[transition-state theory on ωB97M-V//r2SCAN+rVV10] bare amorphous HfO2, reaction Mo(CO)6 → Mo(CO)5* + CO, 1.19 nm² cell, gas at 10 Pa (remark: r2SCAN+rVV10 missed its lab check on sticking probabilities; one patch of a glass that a learned potential made): Arrhenius activation energy of the reaction from the adsorbed state (250 °C) = 0.99 eV, log10 of the rate constant of the reaction from the adsorbed state in s⁻¹ (250 °C) = 3.1, log10 of the reverse rate constant in s⁻¹ (250 °C) = 4.1, log10 of the reaction probability per collision (250 °C) = -3.9
[transition-state theory on r2SCAN+rVV10] clean Cu(111), reaction [C7H8N]* + HfCl4 → Cl* + [C7H8N]HfCl3 at a full inhibitor layer of p-toluidine (bound by toluidine → C7H8N* + ½ H2; 4.0 per nm²), 1.48 nm² cell, gas at 10 Pa (remark: not checked against measurements; from a constrained structure, not a true saddle; the top may be a constrained point on the way into the layer; with estimated vibrations): Arrhenius activation energy of the reaction from the adsorbed state (250 °C) = 0.79 eV, log10 of the prefactor of the reaction from the adsorbed state in s⁻¹ (250 °C) = 12.1, log10 of the rate constant of the reaction from the adsorbed state in s⁻¹ (250 °C) = 4.5, log10 of the reaction probability per collision (250 °C) = -9.7
[transition-state theory on optB88-vdW//r2SCAN+rVV10] clean Ru(0001), reaction HfCl4 → HfCl3* + Cl* at a full inhibitor layer of 1,3-diisopropylimidazol-2-ylidene (bound by IiPr → C9H15N2* + ½ H2; 1.9 per nm²), less one molecule per cell,, 1.57 nm² cell, gas at 10 Pa (remark: not checked against measurements; with estimated vibrations): Arrhenius activation energy of the reaction from the adsorbed state (250 °C) = 0.14 eV, log10 of the rate constant of the reaction from the adsorbed state in s⁻¹ (250 °C) = 11.8, log10 of the reverse rate constant in s⁻¹ (250 °C) = 12.1, log10 of the forward rate per site in s⁻¹, ignoring the reverse reaction (250 °C) = 4.1
[transition-state theory on r2SCAN+rVV10] amorphous SiO2 with 4.1 OH per nm², reaction O-H* + Ru(tmm)(CO)3 → O-Ru(CO)3(tmm·H)* (Ru(tmm)(CO)3 = tricarbonyl(trimethylenemethane)ruthenium) at a full inhibitor layer of (dimethylamino)dimethyl(3,3,3-trifluoropropyl)silane (bound by SiMe2(C2H4CF3)(NMe2) + H* → SiC5H10F3* + C2H7N; 2.1 per nm²), 1.45 nm² cell, gas at 10 Pa (remark: not checked against measurements; from a constrained structure, not a true saddle; one patch of a glass that a learned potential made; the slab has a lower form; with estimated vibrations): Arrhenius activation energy of the reaction from the adsorbed state (250 °C) = 1.48 eV, log10 of the prefactor of the reaction from the adsorbed state in s⁻¹ (250 °C) = 11.9, log10 of the rate constant of the reaction from the adsorbed state in s⁻¹ (250 °C) = -2.3, log10 of the reverse rate constant in s⁻¹ (250 °C) = 5.1, log10 of the forward rate per site in s⁻¹, ignoring the reverse reaction (250 °C) = -10.6
[transition-state theory on optB88-vdW//r2SCAN+rVV10] TiN(111), with a full layer of O in the places of the next N, and H on one O in three, carrying the product of O-H* + Mo(NMe2)4 → O-Mo(NMe2)3* + HNMe2, reaction Mo(NMe2)3* + H2 → MoH(NMe2)2* + HNMe2, 0.93 nm² cell, gas at 10 Pa (remark: not checked against measurements; the precursor's own reaction is doubtful): Arrhenius activation energy of the reaction from the adsorbed state (250 °C) = 1.73 eV, log10 of the rate constant of the reaction from the adsorbed state in s⁻¹ (250 °C) = -5.6, log10 of the reverse rate constant in s⁻¹ (250 °C) = 7.2, log10 of the reaction probability per collision (250 °C) = -18.1
[transition-state theory on r2SCAN+rVV10] (2×1) oxygen-covered W(110) surface (½ ML in threefold sites), reaction [C4H9S]* + HfCl4 → Cl* + [C4H9S]HfCl3* at a full inhibitor layer of butanethiol (bound by BuSH → C4H9S* + ½ H2; 5.3 per nm²), less one molecule per cell,, 1.70 nm² cell, gas at 10 Pa (remark: not checked against measurements; from a constrained structure, not a true saddle; the reference layer relaxed to a lower form; the top may be a constrained point on the way into the layer; with estimated vibrations): Arrhenius activation energy of the reaction from the adsorbed state (250 °C) = 1.10 eV, log10 of the prefactor of the reaction from the adsorbed state in s⁻¹ (250 °C) = 12.7, log10 of the rate constant of the reaction from the adsorbed state in s⁻¹ (250 °C) = 2.1, log10 of the reverse rate constant in s⁻¹ (250 °C) = -1.7, log10 of the forward rate per site in s⁻¹, ignoring the reverse reaction (250 °C) = -6.4